Crystal	System	Functional	Remark	O 1s ΔBE spread (1σ over 8 sites) [eV]
InGaZnO4 quenched into the amorphous state at 3 K ps⁻¹	hydroxyl's O at an O vacancy holding two H (charge +2)	LAK ΔSCF on r2SCAN geometries	a learned potential made the glass; some sites include a lasting rearrangement of the glass	0.47
amorphous Ga-Zn oxide (Ga:Zn = 1:1)	hydroxyl's O at an O vacancy holding two H (charge +2)	LAK ΔSCF on r2SCAN geometries	a learned potential made the glass; some sites include a lasting rearrangement of the glass	0.28
amorphous phase of In-Ga-Zn-O with 3:1:1 cation stoichiometry	hydroxyl's O at an O vacancy holding two H (charge +2)	r2SCAN ΔSCF	a learned potential made the glass; some sites include a lasting rearrangement of the glass	0.45